Calculated properties

Formula & System & Functional & Remark & Initial-state contribution to the Zn 1s binding energy shift from the average over Zn atoms in the defect-free film [eV] & Initial-state chemical shift of the Zn 1s XPS binding energy from the same atom's defect-free value [eV] \\
\hline
low-density a-InGaZnO$_4$ (ρ = 4.75 g/cm³) & Zn atom (bonded to 4 O; to 3 O without the defect; 3.29 Å from the defect) at an O vacancy (charge +2; the missing O was bonded to 1 In and 2 Ga; nearest metals In at 2.5 Å, Ga at 2.6 Å, Ga at 2.8 Å, Zn at 3.3 Å and Zn at 3.3 Å) & DFT-r2SCAN & not checked against measurements; a learned potential made the glass; without the cell's charged background, about 0.2 eV higher per unit of positive charge; with the core hole its sign may differ & 0.50 & -0.24 \\
amorphous InGaZnO_x (In/Ga/Zn molar ratio 5/1/3) & Zn atom (bonded to 4 O; 2.38 Å from the defect) at interstitial H (charge -1; as H on metal; nearest metals In at 2.0 Å, In at 2.0 Å, Zn at 2.4 Å, Zn at 2.8 Å and In at 3.6 Å) & DFT-r2SCAN & not checked against measurements; a learned potential made the glass; usually not the lowest form at this charge; without the cell's charged background, about 0.2 eV higher per unit of positive charge; with the core hole its sign may differ & -0.22 & 0.17 \\
amorphous In-Ga-Zn oxide (In:Ga:Zn = 1:3:6) & Zn atom (bonded to 4 O; 2.71 Å from the defect) at interstitial H (charge -1; as a hydroxyl; nearest metals Ga at 2.3 Å, Zn at 2.4 Å, Zn at 2.7 Å, Zn at 2.8 Å and In at 3.0 Å) & DFT-r2SCAN & not checked against measurements; a learned potential made the glass; metals trap two of the electrons, and in HSE06 such forms are almost never as stable as charge +1; without the cell's charged background, about 0.2 eV higher per unit of positive charge; with the core hole its sign may differ & 0.22 & 0.25 \\
amorphous In-Zn-O with In:Zn = 1:3 & Zn atom (bonded to 4 O; 3.70 Å from the defect) at an O vacancy (charge 0; the missing O was bonded to 4 Zn; nearest metals Zn at 1.5 Å, Zn at 1.9 Å, Zn at 2.2 Å, Zn at 2.3 Å and Zn at 3.3 Å) & DFT-r2SCAN & not checked against measurements; a learned potential made the glass; includes a lasting rearrangement of the glass; with the core hole its sign may differ & 0.26 & -0.05 \\
amorphous In-Ga-Zn oxide (In:Ga:Zn = 1:1:4) & Zn atom (bonded to 4 O; 3.64 Å from the defect) at an O vacancy (charge +2; the missing O was bonded to 2 Ga and 1 Zn; nearest metals Zn at 2.6 Å, Ga at 3.0 Å, Zn at 3.1 Å, Ga at 3.1 Å and In at 3.1 Å) & DFT-r2SCAN & not checked against measurements; a learned potential made the glass; includes a lasting rearrangement of the glass; without the cell's charged background, about 0.2 eV higher per unit of positive charge; with the core hole its sign may differ & -0.31 & -0.13 \\